First-principles data

| Compound | System | Method | Remark | Minimum energy thermochemically required for the reaction at 0 K [eV] |
|---|---|---|---|---|
| gas-phase DI channel e⁻ + SbH$_{2}$(NiPr$_{2}$) → 2e⁻ + SbH(NiPr$_{2}$)⁺ + H | - | r2SCAN-D4//ωB97X-D3(BJ) | not checked against measurements | 8.95 |
| electron attachment to an isolated B(NCO)$_{3}$ molecule with dissociation into neutral B(NCO)$_{2}$ and the NCO⁻ anion | - | CCSD(T)//ωB97X-D3(BJ) | not checked against measurements | 2.09 |
| gas-phase dissociative electron attachment e⁻ + La(NH2)(NEtMe)2 → La(NH2)(NEtMe)⁻ + NEtMe | - | PBE0-D3(BJ)//ωB97X-D3(BJ) | not checked against measurements | 2.76 |
| gas-phase dissociative electron attachment e⁻ + Mg(EtCp)(OH) → Mg(EtCp)⁻ + OH | - | CCSD(T)//ωB97X-D3(BJ) | not checked against measurements | 3.64 |
| gas-phase dissociative electron attachment e⁻ + As(NH2)(NHtBu)2 → As(NHtBu)2 + NH2⁻ | - | ωB97M-V//ωB97X-D3(BJ) | not checked against measurements | 2.30 |
| the gas-phase ion-pair formation e⁻ + In(NH2)(NHtBu)2 → In(NH2)(NHtBu)⁻ + NHtBu⁺ (rearranged) + e⁻ | - | r2SCAN-D4//ωB97X-D3(BJ) | not checked against measurements | 5.73 |
| gas-phase dissociative ionization e⁻ + MgCp2(NH3) → MgCp(NH3) + Cp⁺ + 2 e⁻ | - | ωB97M-V//ωB97X-D3(BJ) | not checked against measurements | 11.82 |
| gas-phase dissociative electron attachment e⁻ + FeCpMe(CO)2 → FeCp(CO)2 + CH3⁻ | - | B2GP-PLYP-D3(BJ)//ωB97X-D3(BJ) | not checked against measurements; spin-contaminated | 2.14 |
| the gas-phase dissociative ionization e⁻ + Fe(dmbd)(CO)3 → Fe(CO)3 + dmbd⁺ + 2 e⁻ | dmbd: 2,3-dimethylbutadiene | PBE0-D3(BJ)//ωB97X-D3(BJ) | not checked against measurements; the double hybrid and the other functionals disagree | 10.64 |
| HfCl$_{3}$⁻ formation through loss of neutral O$_{2}$CH in DEA to gaseous HfCl$_{3}$(O$_{2}$CH) | - | CCSD(T)//ωB97X-D3(BJ) | not checked against measurements | 4.34 |
| gas-phase dissociative ionization e⁻ + ScH(OiPr)2 → ScH(OiPr) + OiPr⁺ (rearranged) + 2 e⁻ | - | r2SCAN-D4//ωB97X-D3(BJ) | not checked against measurements | 10.62 |
| gas-phase dissociative electron attachment e⁻ + CoCp(NCMe) → Co(NCMe)⁻ (as loosely held pieces) + Cp | NCMe: acetonitrile | PBE0-D3(BJ)//ωB97X-D3(BJ) | not checked against measurements; a ground state's spin is unsure | 3.06 |
| P(NCO)$_{2}$⁻ formation through loss of neutral NCO in DEA to gaseous P(NCO)$_{3}$ | - | CCSD(T)//ωB97X-D3(BJ) | not checked against measurements | 1.87 |
| the gas-phase dissociative electron attachment e⁻ + YEt2(OH) → YEt2 + OH⁻ | - | CCSD(T)//ωB97X-D3(BJ) | not checked against measurements | 3.84 |
| electron-induced dipolar dissociation of gaseous V(NCO)$_{4}$ into V(NCO)$_{3}$⁺ and NCO⁻ | - | r2SCAN-D4//ωB97X-D3(BJ) | not checked against measurements | 8.37 |
| gas-phase dissociative electron attachment e⁻ + Nb(SiMe3)F4 → Nb(SiMe3)F3⁻ + F | - | r2SCAN-D4//ωB97X-D3(BJ) | not checked against measurements | 4.19 |